Simulation summary

formula & symmetry & method & result \\
\hline
Cs3PmSb2O6 & P-3m1 & r²SCAN & ⟨q_Bader⟩(Cs) 0.82 e; ⟨q_Bader⟩(Pm) 2.26 e; ⟨q_Bader⟩(Sb) 1.70 e; ⟨q_Bader⟩(O) -1.35 e \\
tetragonal La-Ni-In-Sn compound La2Ni4InSn3 & P-4m2, #115 & r²SCAN & ⟨q_Bader⟩(La) 1.54 e; ⟨q_Bader⟩(Ni) -0.60 e; ⟨q_Bader⟩(In) 0.03 e; ⟨q_Bader⟩(Sn) -0.23 e \\